DFT results

## Pt(CH3)2(cod) adsorbed on Pt(111), cod: 1,5-cyclooctadiene
r2SCAN+rVV10//rev-vdW-DF2 results
remark: the same calculation in rev-vdW-DF2 missed its lab check
adsorption energy (negative values indicate binding): -2.68 eV
formation energy w.r.t. Pt(s) + CH4(g) + H2(g): 8.36 eV